r2SCAN+D3(BJ) run on β-Al2TiO5 (Cmcm) finished: calculated widest DOS gap near the Fermi level E_F = 3.468 eV, calculated ε(lowest unoccupied) − ε(highest occupied) = 3.468 eV
PBEsol run on InGa4P4As (Cm, #8), (010) slab, 3.9 Å thick layer finished: surface energy σ = 0.63 J m-2